First-principles data

We ran GGA-PBEsol on KCaP (potassium calcium phosphide) [P-62m] and found that its lowest q = 0 optical phonon frequency ν_opt (minus sign if imaginary) is -94.85 cm⁻¹.

When Sc2CF2 MXene (constrained to the In2CF2 lattice) is calculated with r²SCAN, the lowest q = 0 optical phonon frequency ν_opt (minus sign if imaginary) is 160.4 cm⁻¹.